Task: estimate the r²SCAN+rVV10 result for C6H8N2S4 (P2_1/c, No. 14).
Answer: effective electron mass at 19° to the a direction 1.6 m_0, electron m* (∥ b) 1.8 m_0 and electron effective mass in a direction tilted 19 degrees from the perpendicular to the ab plane 2.9 m_0

In the lab, SbF3 (Ama2) shows a formation enthalpy of -216.6 kcal/mol, or -2.348 eV/atom (298 K).
Q: What does r²SCAN+rVV10 give for SbF3 (antimony trifluoride) (P4/nmm, No. 129)?
A: The enthalpy of formation is -2.4 eV/atom.

Q: What does DFT-r2SCAN give for TlSc (P4/mmm, No. 123)?
A: The interband contribution to ε2 at 0.5 eV is 42, the interband contribution to ε2 at 0.75 eV is 28, the interband contribution to ε2 at 1 eV is 27, the interband contribution to ε2 at 1.25 eV is 18, the interband contribution to ε2 at 1.5 eV is 19 and the interband contribution to ε2 at 2 eV is 21.

Q: What does DFT-r2SCAN give for alpha-neodymium metaborate?
A: The K0 is 136 GPa.

Task: estimate the DFT-r2SCAN result for Ni15CrGe4 (P4/mmm, No. 123).
Answer: Ge 4p orbital occupancy per atom 3.1 and EF-referenced center of mass of the occupied Ge 4p partial DOS -4.99 eV

Task: estimate the r²SCAN+U result for Co6Bi4O19 (R3, No. 146).
Answer: avg. Bader charge (Bi) 2.12 e, avg. Bader charge (Co) 1.68 e and avg. Bader charge (O) -0.98 e

Task: estimate the DFT-r2SCAN result for Mn5Y2B4 (Fmmm, No. 69).
Answer: reflectivity for light of wavelength 450 nm 44 %, reflectivity for light of wavelength 550 nm 46 %, reflectivity for light of wavelength 633 nm 46 % and reflectivity for light of wavelength 650 nm 47 %

Task: estimate the DFT-r2SCAN result for chalcopyrite silver gallium sulfide (I-42d, No. 122).
Answer: centroid of the occupied S 3p PDOS (E_VBM = 0) -3.11 eV

Q: What does DFT-r2SCAN give for CoY4B14 (P4/mnc, No. 128)?
A: The Drude plasma energy ħΩ_p is 2.84 eV, the √⟨v_F²⟩ is 3.57 ×10⁵ m/s, the figure of merit ρ0λ is 23.5 ×10⁻¹⁶ Ω m², the minimum plasma frequency is 2.70 eV, the max. plasma freq. is 3.09 eV and the best-axis ρλ is 18.6 ×10⁻¹⁶ Ω m².

Task: estimate the r²SCAN shifted to the HSE06 gap result for Al2Pr2SrO7 (I4/mmm, No. 139).
Answer: static refractive index n(0) 1.95, high-frequency dielectric constant 3.80, index of refraction at 589 nm 1.98, birefringence in the long-wavelength limit 0.031, birefringence at 589 nm 0.032 and Abbe value 49

Task: estimate the r²SCAN+rVV10 result for C12H14Cl4CuF2N2 (P21/c).
Answer: average Bader volume of N 12.7 Å3, average Bader volume of H 4.6 Å3, average Bader volume of Cu 10.7 Å3, average Bader volume of C 10.8 Å3, average Bader volume of Cl 28.1 Å3 and average Bader volume of F 15.9 Å3

Task: estimate the DFT-r2SCAN result for Ru2Ti3 (P4/mmm, No. 123).
Answer: atomic volume 15 Å³/atom

Q: What does DFT-HSE06 give for SnAg2BaTe4 (I222, No. 23)?
A: The theoretical band gap is 0.0 eV.

Task: estimate the DFT-r2SCAN result for Cu2ThP2 (P-3m1, No. 164).
Answer: elastic constant C11 211 GPa, elastic constant C12 57.3 GPa, elastic constant C13 72.9 GPa, elastic constant C33 227 GPa, elastic constant C44 20.1 GPa and elastic constant C14 11.9 GPa

Q: What does DFT-r2SCAN give for InZnF5 (C2/c, No. 15)?
A: The electron mass in a direction 2° away from the perpendicular to the b–c plane is 0.45 m_0, the electron m* (∥ b) is 0.47 m_0 and the electron effective mass at 2° from the c axis is 0.50 m_0.

Task: estimate the DFT-r2SCAN result for Y3GeSe2 (Immm).
Answer: Drude plasma energy ħΩ_p 3.98 eV, √⟨v_F²⟩ 7.41 ×10⁵ m/s, figure of merit ρ0λ 23.4 ×10⁻¹⁶ Ω m², minimum plasma frequency 3.67 eV, max. plasma freq. 4.29 eV and best-axis ρλ 21.0 ×10⁻¹⁶ Ω m²

Task: estimate the DFT-r2SCAN result for TiMo3Mn2B4 (Amm2) (remark: metallic, and in good metals electrons carry most of the heat).
Answer: B/G 1.35, speed of longitudinal sound waves 8.07 km/s, sound velocity vT (shear mode) 4.93 km/s, mean acoustic wave velocity 5.44 km/s, θ_Debye 736 K and minimum lattice thermal conductivity κ_min 2.1 W m-1 K-1

Task: estimate the DFT-HSE06 result for RuMg2YbH8 (P-3m1, No. 164).
Answer: theoretical direct gap Eg^dir 2.19 eV, theoretical electronic band gap Eg with SOC included 1.45 eV and theoretical minimum direct band gap with spin-orbit coupling 1.58 eV

Q: What does r²SCAN+U+rVV10 give for Mn2CsBr6 (C2/m, No. 12)?
A: The atomic volume is 36 Å³/atom.

Task: estimate the r²SCAN+rVV10 result for PuFr2Cl6 (P-3m1, No. 164).
Answer: c-axis electron effective mass 17 m_0

Task: estimate the DFT-HSE06 result for TaTiLaO6 (Pna2_1, No. 33).
Answer: theoretical direct gap Eg^dir 4.60 eV, theoretical electronic band gap Eg with SOC included 4.58 eV and theoretical minimum direct band gap with spin-orbit coupling 4.59 eV

Task: estimate the DFT-r2SCAN result for NbSrH5 (Pnnm, No. 58).
Answer: electron DOS effective mass 1.7 m_0, effective density of states in the conduction band at 300 K 5.4e+19 per cm³, energy separation between the two lowest conduction bands 0.00 eV, hole effective mass 1.9 m_0, effective hole mass for density of states calculations 7.4 m_0 and effective DOS Nv (T = 300 K) 5e+20 per cm³

Task: estimate the DFT-r2SCAN result for Pt2RhW (Pmmn, No. 59).
Answer: 5d-projected local density of states at the Fermi level per eV per tungsten atom 0.75, 4d-projected local density of states at the Fermi level per eV per rhodium atom 0.81 and 5d-projected local density of states at the Fermi level per eV per platinum atom 0.35

Q: What does r²SCAN+rVV10 give for SnPuRb2Se4 (P2/m, No. 10)?
A: The net magnetic moment μ is 0.0 μ_B/atom.